DFT results

compound  symmetry  case  method  result
barium lanthanum telluride (BaLaTe2)  R-3m  (11-20) facet, t_film = 7.0 Å  r²SCAN+rVV10  N(E) within ~0.2 eV of EF 0.506 states/eV per atom
Rh4Co  I4/m  (110) surface, 12.5 Å film  HSE06  N(E) within ~0.2 eV of EF 0.515 states/eV per atom; spin polarization around the Fermi energy -30.49 %; largest local magnetic moment (spin contribution) 2.496 μ_B